{"formula": "Cu3Cr2F17", "sg": "C2/m", "xc": "r²SCAN+U+rVV10", "computed bandgap [eV]": 0.59}
{"formula": "clinoenstatite (MgO3Si)", "xc": "an optimally tuned hybrid", "computed bandgap [eV]": 8.75, "lab value": "MgO3Si (enstatite, Pbca): band gap 8.8 eV (300 K, normal-incidence specular reflectance)"}
{"formula": "tetragonal LiN2O6Rb", "sg": "P-42_1m", "xc": "HSE06", "computed bandgap [eV]": 5.43}
{"formula": "rhombohedral Bi2GeTe4", "sg": "R-3m", "xc": "vdW-DF3-opt2", "computed bandgap [eV]": 0.48, "lab value": "band gap 0.18 eV"}
{"formula": "monoclinic Al2CaMnO6", "sg": "P2_1", "xc": "r²SCAN+U", "computed bandgap [eV]": 2.58}
{"formula": "monoclinic O8W3", "sg": "C2/m", "xc": "r²SCAN+U", "computed bandgap [eV]": 1.39}
{"formula": "orthorhombic BN2P", "sg": "Pmn2_1", "xc": "HSE06", "computed bandgap [eV]": 2.48}
{"formula": "AgZn5C3", "sg": "P3m1", "xc": "r2SCAN", "computed bandgap [eV]": 0.00}
{"formula": "monoclinic CF7Ti", "sg": "P2_1", "xc": "r²SCAN+U+rVV10", "computed bandgap [eV]": 4.08}
{"formula": "rhombohedral Cr6Lu2N9Sc", "sg": "R-3", "xc": "HSE06", "computed bandgap [eV]": 2.19}
{"formula": "tetragonal Ca2CuFeO3S", "sg": "P4/nmm", "xc": "HSE06", "computed bandgap [eV]": 2.55}
{"formula": "tetragonal GeMoO5", "sg": "P4/nmm", "xc": "r²SCAN+rVV10", "computed bandgap [eV]": 1.92}
{"formula": "orthorhombic MoO4P", "sg": "Cmcm", "xc": "r2SCAN", "computed bandgap [eV]": 1.91}
{"formula": "CaSi2Sb", "sg": "C2/m", "xc": "r2SCAN", "computed bandgap [eV]": 0.00}
{"formula": "NbSbO4", "sg": "Pna21", "xc": "HSE06", "computed bandgap [eV]": 3.69, "lab value": "band gap 3.1 eV (powder)"}
{"formula": "aragonite CaCO3", "sg": "Pnma", "xc": "DD-r²SCANH", "computed bandgap [eV]": 8.56}